At the LAK ΔSCF on r2SCAN geometries level, a hydroxyl's O at interstitial H (charge -1; with two electrons trapped on metals) in amorphous gallium zinc oxide with an atomic Ga:Zn ratio of 5:1 (remark: a learned potential made the glass; some sites may ionize in a larger cell; some sites aren't minima in HSE06; most sites include a lasting rearrangement of the glass) shows a scatter (1σ) of the core-level O 1s binding-energy shift (over 36 sites) of 0.48 eV.

According to HSE06 ΔSCF on r2SCAN geometries, a hydroxyl's O at interstitial H (charge -1; with two electrons trapped on metals) in amorphous multicomponent oxide with In, Ga and Zn cations in a mole ratio of 4:2:3 (remark: a learned potential made the glass; most sites may ionize in a larger cell; some sites include a lasting rearrangement of the glass; most sites are probably less stable than at charge +1) has a scatter (1σ) of the core-level O 1s binding-energy shift (over 24 sites) of 0.44 eV.

At the r2SCAN ΔSCF level, a hydroxyl's O at interstitial H (charge +1) in amorphous multicomponent oxide with In, Ga and Zn cations in a mole ratio of 1:3:2 (remark: a learned potential made the glass; some sites include a lasting rearrangement of the glass) shows a scatter (1σ) of the core-level O 1s binding-energy shift (over 35 sites) of 0.43 eV.

At the HSE06 ΔSCF on r2SCAN geometries level, a hydroxyl's O at an O vacancy holding two H (charge +2) in amorphous multicomponent oxide with In, Ga and Zn cations in a mole ratio of 3:1:2 (remark: a learned potential made the glass; some sites include a lasting rearrangement of the glass) shows a scatter (1σ) of the core-level O 1s binding-energy shift (over 7 sites) of 0.39 eV.

According to HSE06 ΔSCF on r2SCAN geometries, a hydroxyl's O at interstitial H (charge +1) in amorphous gallium zinc oxide with an atomic Ga:Zn ratio of 1:1 (remark: a learned potential made the glass; some sites include a lasting rearrangement of the glass) has a scatter (1σ) of the core-level O 1s binding-energy shift (over 32 sites) of 0.36 eV.

At the HSE06 ΔSCF on r2SCAN geometries level, the O atom (of those within 4 Å) whose 1s level changes most at an O vacancy holding one H (charge -1; with two electrons trapped on metals) in amorphous indium gallium oxide with an atomic In:Ga ratio of 2:1 (remark: not checked against measurements; a learned potential made the glass; most sites may ionize in a larger cell; some sites aren't minima in HSE06; some sites include a lasting rearrangement of the glass; most sites are probably less stable than at charge +1) shows a scatter (1σ) of the core-level O 1s binding-energy shift (over 23 sites) of 0.43 eV.

At the HSE06 ΔSCF on r2SCAN geometries level, a hydroxyl's O at interstitial H (charge +1) in amorphous indium gallium oxide with an atomic In:Ga ratio of 3:1 (remark: a learned potential made the glass; some sites aren't minima in HSE06; some sites include a lasting rearrangement of the glass) shows a scatter (1σ) of the core-level O 1s binding-energy shift (over 33 sites) of 0.39 eV.

According to LAK ΔSCF on r2SCAN geometries, the O atom (of those within 4 Å) whose 1s level changes most at an O vacancy holding one H (charge +1) in amorphous multicomponent oxide with In, Ga and Zn cations in a mole ratio of 4:1:1 (remark: not checked against measurements; a learned potential made the glass; some sites include a lasting rearrangement of the glass) has a scatter (1σ) of the core-level O 1s binding-energy shift (over 21 sites) of 0.39 eV.

According to HSE06 ΔSCF on r2SCAN geometries, a hydroxyl's O at interstitial H (charge -1; with two electrons trapped on metals) in amorphous InGaZnO4 (cooled at 270 K/ps) (remark: a learned potential made the glass; some sites may ionize in a larger cell; some sites aren't minima in HSE06; most sites include a lasting rearrangement of the glass; most sites are probably less stable than at charge +1) has a scatter (1σ) of the core-level O 1s binding-energy shift (over 34 sites) of 0.54 eV.

At the r2SCAN ΔSCF level, the O atom (of those within 4 Å) whose 1s level changes most at an O vacancy holding one H (charge -1; with two electrons trapped on metals) in Ga<sub>2</sub>O<sub>3</sub> in the amorphous state (remark: not checked against measurements; a learned potential made the glass; some sites aren't minima in HSE06; some sites include a lasting rearrangement of the glass) shows a scatter (1σ) of the core-level O 1s binding-energy shift (over 27 sites) of 0.51 eV.